1. ZrSi2C3 (I-4m2, #119): PET-OMAD-S (machine-learned potential) (remark: doubtful: the cell is unstable against strain in DFT) VRH shear modulus G 45.11 GPa, modulus of elasticity (Hill average) 125.0 GPa, c11 364.4 GPa, c12 49.17 GPa, c13 128.8 GPa, c33 287.5 GPa
2. intermetallic TiCuAl5 (P4/mmm, #123): PET-OMat-S (machine-learned potential) c44 47.33 GPa, VRH Poisson's ratio 0.302, longitudinal sound speed in the polycrystalline material 6.446 km/s, v_t (polycrystal) 3.435 km/s, Debye temperature from elastic wave velocities 453.4 K
3. intermetallic Zr2WTi3 (R-3m, #166): hybrid DFT (HSE06) cell volume per atom 18.9 Å³/atom
4. ordered Si0.5Sn0.5 (P63mc, #186): GFN1-xTB (tight binding) cell volume per atom 27.5 Å³/atom
5. LaY3Se8 (lanthanum yttrium selenide) (Cm, #8): DFT (r2SCAN) cell volume per atom 27.6 Å³/atom
6. BaAg2S2 (I41/amd): hybrid DFT (HSE06) lowest Γ-point phonon frequency excluding acoustic modes (imaginary reported as negative) 26.44 cm^-1
7. SnTi2S2Se4 (C2, #5): HSE06+D3(BJ) cell volume per atom 21.3 Å³/atom
8. Li2CrOF5 (Cm, #8): r²SCAN+rVV10 total magnetic moment per atom 0.11 μB per atom